Compound  Symmetry  Functional  Result
Ra2CePtO6  Fm-3m  r2SCAN shifted to the HSE06 gap  refractive index at long wavelengths 2.31; electronic permittivity 5.34; refractive index at 589 nm 2.43; Abbe number 13; onset of direct absorption at 1 per μm 3.31 eV; calculated onset above band gap 0.26 eV
AsCsO₆Te  P312, #149  r2SCAN shifted to the HSE06 gap  refractive index at long wavelengths 1.73; electronic permittivity 3.00; refractive index at 589 nm 1.75; birefringence at long wavelengths 0.056; birefringence at 589 nm 0.061; Abbe number 45
AlAuCl₆K₂  C2, #5  r2SCAN+rVV10  band centre from the valence band top (filled shells, Cl 3p) -2.26 eV
Cr₂RuSe₄  P1̄, #2  DFT-r2SCAN  elastic constant (C44) 15.0 GPa; elastic constant (C55) 16.3 GPa; elastic constant (C66) 20.1 GPa; elastic constant (C14) 4.9 GPa; elastic constant (C15) -2.7 GPa; elastic constant (C16) -1.7 GPa
Ca2Pd3O8  R-3m  DFT-r2SCAN  electron density of states mass 6.0 m_e; effective density of conduction states at 300 K 3.7e+20 per cm³; distance to the next conduction band 0.33 eV; hole mass 5.3 m_e; hole density of states mass 5.4 m_e; effective density of valence states at 300 K 3.1e+20 per cm³
F₇Na₂NiV  Imma, #74  DFT-HSE06  sizes of the largest moments within atomic spheres (Ni) 1.75 μB; sizes of the largest moments within atomic spheres (V) 1.54 μB
Mn2HfTe4  C2/m  r2SCAN+rVV10  electron density of states mass 0.70 m_e; effective density of conduction states at 300 K 1.5e+19 per cm³; distance to the next conduction band of its spin 0.88 eV; hole mass 0.44 m_e; hole density of states mass 2.4 m_e; effective density of valence states at 300 K 9.2e+19 per cm³
SnZnZr₄  P4/mcc, #124  DFT-r2SCAN  nearest neighbours (Sn–Sn) 2.81 Å; nearest neighbours (Zn–Zn) 2.81 Å; nearest neighbours (Zr–Zn) 2.87 Å
AsSb₃Sc₄  Cmmm, #65  DFT-r2SCAN  absorption of a small sphere in water (400 to 700 nm) 12 μm²/μm³; absorption of a small sphere in water (700 to 1350 nm) 4.6 μm²/μm³
Li₂Se₃Sn  Cc, #9  r2SCAN+rVV10  hole mass (at 12° from the normal to the ab plane) 0.42 m_e; hole mass (at 12° from a) 2.4 m_e; hole mass (along b) 3.8 m_e
CrO₆RhTi  P4₂nm, #102  r2SCAN+U  plasma frequency 1.18 eV; rms Fermi velocity 1.88 ×10⁵ m/s; resistivity times mean free path 70.5 ×10⁻¹⁶ Ω m²; lowest plasma frequency 0.72 eV; highest plasma frequency 1.35 eV; resistivity times mean free path along best axis 54.5 ×10⁻¹⁶ Ω m²
HgK₂Se  Fm3̄m, #225  r2SCAN+rVV10  electron density of states mass 1.1 m_e; effective density of conduction states at 300 K 2.8e+19 per cm³; distance to the next conduction band 0.65 eV; hole mass 0.70 m_e; hole density of states mass 2.0 m_e; effective density of valence states at 300 K 7.1e+19 per cm³
K4Mn3SnCl12  Im-3m  r2SCAN+U+rVV10  sizes of spin moments (with spin-orbit coupling, Mn) 4.40 μB
Li₆N₆Ti₂U  P3̄1m, #162  DFT-r2SCAN  mean Bader basin volume (Li) 2.9 Å³; mean Bader basin volume (U) 15.2 Å³; mean Bader basin volume (Ti) 8.3 Å³; mean Bader basin volume (N) 16.0 Å³
LaAsSe3  Pnma  DFT-r2SCAN  electrons per atom (filled shells, La 5d) 1.7; electrons per atom (filled shells, La 4f) 0.2; band centre from the valence band top (filled shells, La 4f) -1.94 eV; electrons per atom (filled shells, As 4s) 1.9; band centre from the valence band top (filled shells, As 4s) -10.45 eV; electrons per atom (filled shells, As 4p) 2.7
F₆RuSr  R3̄m, #166  DFT-r2SCAN  calculated least direct gap 0.72 eV